| formula | symmetry | system | theory | result |
|---|---|---|---|---|
| Rh6PdCu | C2/m, #12 | - | r2SCAN+rVV10 | density of states within about 0.2 eV of the Fermi level 1.323 states/eV per atom |
| Pd7Cd | Fm-3m, #225 | -2.4% biaxial strain in the (110) plane | HISS | density of states within about 0.2 eV of the Fermi level 0.933 states/eV per atom; energy relative to the unstrained cell 12.47 meV/atom; mean in-plane stress, positive in tension -5.538 GPa |
| AuCu3-type YSn3 | Pm-3m, #221 | - | DFT (PBEsol) | density of states within about 0.2 eV of the Fermi level 0.552 states/eV per atom; mean Fermi velocity 7.346 10⁵ m/s; shear modulus (Hill average) 20.23 GPa; Young's modulus (Hill average) 54.99 GPa; elastic constant C11 78.60 GPa; elastic constant C12 58.47 GPa |
| Fe4CoNi3 | P4mm, #99 | - | LAK | density of states within about 0.2 eV of the Fermi level 0.709 states/eV per atom; spin polarisation near the Fermi level -67.12 %; largest spin moment on one atom 2.887 μB |